Simulation summary

According to r2SCAN ΔSCF, a Ga atom (with a share of the trapped electrons; neighbours O at 1.92, 1.94, 2.04 and 2.21 Å; nearest metal Ga at 2.64 Å; 1.66 Å from the defect) at an O vacancy (charge 0; the missing O was bonded to 1 In and 3 Ga; nearest metals Ga at 1.6 Å, Ga at 1.7 Å, Ga at 2.3 Å, In at 2.7 Å and Ga at 3.2 Å) in amorphous InGaO_x (In/Ga = 1/2) (remark: not checked against measurements; a learned potential made the glass) has an E<sub>B</sub>(Ga 2p) − ⟨E<sub>B</sub>(Ga 2p, defect-free film)⟩ of -0.36 eV. According to HSE06 ΔSCF on r2SCAN geometries, Sn on Ga's site next to a vacancy of As in zinc-blende GaAs in F-43m (charge +2, atom: Ga with 3 As at 2.40 Å, 2.9 Å from the defect) (remark: such values missed their lab check, which had only other elements; one k-point can split like atoms by about 0.3 eV) has an E<sub>B</sub>(Ga 2p) − E<sub>B</sub>(Ga 2p, perfect crystal) of 0.98 eV. According to HSE06 ΔSCF on r2SCAN geometries, a Ga atom (neighbours O at 1.89, 1.89, 1.92 and 2.00 Å; H at 1.81 Å; nearest metal In at 3.11 Å; 1.81 Å from the defect) at an O vacancy holding one H (charge +1; as H on metal; the missing O was bonded to 3 In and 1 Ga; nearest metals Ga at 2.0 Å, In at 2.1 Å, In at 2.2 Å, In at 2.4 Å and In at 3.6 Å) in amorphous InGaO_x (In/Ga = 3/1) (remark: not checked against measurements; a learned potential made the glass; without the cell's charged background, about 0.2 eV higher per unit of positive charge) has an E<sub>B</sub>(Ga 2p) − ⟨E<sub>B</sub>(Ga 2p, defect-free film)⟩ of 0.27 eV. At the LAK ΔSCF on r2SCAN geometries level, a Ga atom (with a share of the trapped electrons; neighbours O at 1.84, 1.86 and 1.94 Å; nearest metal In at 2.58 Å; 1.94 Å from the defect) at an O vacancy holding one H (charge -1; as H on metal; the missing O was bonded to 2 In and 2 Ga; nearest metals In at 1.9 Å, Ga at 1.9 Å, Ga at 2.1 Å, In at 2.6 Å and Ga at 3.5 Å) in amorphous InGaO_x (In/Ga = 2/1) (remark: not checked against measurements; a learned potential made the glass; metals trap two of the electrons, and in HSE06 such forms are almost never as stable as charge +1; without the cell's charged background, about 0.2 eV higher per unit of positive charge) shows an E<sub>B</sub>(Ga 2p) − ⟨E<sub>B</sub>(Ga 2p, defect-free film)⟩ of -0.39 eV. According to LAK ΔSCF on r2SCAN geometries, a Ga atom (neighbours O at 1.80, 1.85, 1.88 and 1.93 Å; nearest metal Ga at 2.76 Å; 2.39 Å from the defect) at an O vacancy (charge +2; the missing O was bonded to 2 Ga and 1 Zn; nearest metals Ga at 2.0 Å, Ga at 2.4 Å, Zn at 2.9 Å, Ga at 3.0 Å and Zn at 3.7 Å) in amorphous GaZnO_x (Ga/Zn = 2/1) (remark: not checked against measurements; a learned potential made the glass; includes a lasting rearrangement of the glass; without the cell's charged background, about 0.2 eV higher per unit of positive charge) has an E<sub>B</sub>(Ga 2p) − ⟨E<sub>B</sub>(Ga 2p, defect-free film)⟩ of 0.66 eV. At the r2SCAN ΔSCF level, a pair made of an interstitial F atom and substitutional Ga on the Zr site in baddeleyite (zirconium(IV) oxide) (charge -2, on the O site with 3 Zr at 2.05 to 2.16 Å, atom: Ga with 5 O at 1.91 to 2.30 Å, part of the defect) (remark: such values missed their lab check, which had only other elements) shows a Ga 2p core-level shift with respect to Ga_Zr in the -1 charge state of 0.03 eV, a Ga 2p initial-state CLS vs. Ga_Zr (q = -1) of 0.04 eV and a final-state relaxation contribution to the Ga 2p BE shift (reference: Ga on the Zr sublattice at charge -1) of -0.01 eV. According to LAK ΔSCF on r2SCAN geometries, a Ga atom (with a share of the trapped electrons; neighbours O at 1.81, 1.86 and 1.89 Å; nearest metal In at 2.66 Å; 2.52 Å from the defect) at an O vacancy holding one H (charge -1; as H on metal; the missing O was bonded to 1 In, 1 Ga and 1 Zn; nearest metals Zn at 1.5 Å, In at 2.1 Å, Ga at 2.5 Å, Zn at 3.3 Å and Zn at 3.4 Å) in amorphous In-Ga-Zn oxide (In:Ga:Zn = 5:1:3) (remark: not checked against measurements; a learned potential made the glass; it may ionize in a larger cell; metals trap two of the electrons, and in HSE06 such forms are almost never as stable as charge +1; without the cell's charged background, about 0.2 eV higher per unit of positive charge) has an E<sub>B</sub>(Ga 2p) − ⟨E<sub>B</sub>(Ga 2p, defect-free film)⟩ of -0.82 eV. According to PBEsol ΔSCF on HSE06 geometries, a Ga atom (bonded to 4 N at 1.92 to 1.97 Å; 3.7 Å from the defect's centre; 4.1 Å into the Al0.25Ga0.75N from the interface at the N face (000-1) of Al0.25Ga0.75N) at interstitial H (charge -1; 4.8 Å into the Al0.25Ga0.75N from the interface at the N face (000-1) of Al0.25Ga0.75N) in a stack of Al<sub>2</sub>O<sub>3</sub> layer on the (0001) surface of Al<sub>0.25</sub>Ga<sub>0.75</sub>N (remark: atoms' shifts narrowly missed their lab check; one small model of the interface; the glass has partly ordered) has a XPS binding-energy shift of Ga 2p from the same atom's defect-free value of -0.43 eV, an initial-state contribution to the Ga 2p core-level shift relative to the same atom without the defect of -0.42 eV and a ΔE<sub>B</sub>^final(Ga 2p), screening term only, vs. the same atom without the defect of -0.01 eV.